r2SCAN meta-GGA predicts that NiMnGe (No. 189) has an unscreened Drude ħω_p of 3.54 eV, a minimum unscreened plasma energy over polarizations of 3.41 eV, a lowest plasmon frequency of 17.99 eV, an αs (opaque sample) of 46 %, a T_lum (film thickness 10 nm) of 25 % and a spectral width of the hyperbolic regime of 0.00 eV.

r2SCAN meta-GGA predicts that LaZr4N6 (Cmcm) has an unscreened Drude ħω_p of 2.79 eV, a minimum unscreened plasma energy over polarizations of 1.35 eV, a lowest plasmon frequency of 1.40 eV, an interband absorption edge of 0.62 eV, a transparency window width above the plasmon energy of 0.05 eV and an αs (opaque sample) of 66 %.